Y-Mg-Zn-Ga compound Y₂MgZn₃Ga₄ in P4̄m2 by r2SCAN → formation energy -0.48 eV atom⁻¹
Ta2Co5ZnB2 in P4/mbm by r2SCAN → formation energy -0.34 eV atom⁻¹
Rh-Cu-Zn compound Rh₂CuZn in P4/mmm by r2SCAN → formation energy -0.15 eV atom⁻¹
KH2F4 in P-1 by r2SCAN+rVV10 → formation energy -1.88 eV atom⁻¹
C₃Mo₂P₃Ti₄ in C2/c by r2SCAN → formation energy -0.93 eV atom⁻¹
Ba3In4Bi4 in Immm by r2SCAN+rVV10 → formation energy -0.65 eV atom⁻¹
Li-Au-In-Al compound Li₄Au₂InAl in P4̄m2 by r2SCAN → formation energy -0.53 eV atom⁻¹
zirconium nickel gallium antimonide Zr₂Ni₂GaSb in I4̄2d by r2SCAN → formation energy -0.79 eV atom⁻¹
PdPt2Zn in P4/mmm by r2SCAN → formation energy -0.35 eV atom⁻¹
C15 CaPt2 in Fd-3m by r2SCAN → formation energy -1.02 eV atom⁻¹
lithium neodymium germanide Li₂Nd₂Ge₃ in Cmcm by r2SCAN → formation energy -0.79 eV atom⁻¹
K3Ba2NpO6 in C2/m by r2SCAN+U → formation energy -2.61 eV atom⁻¹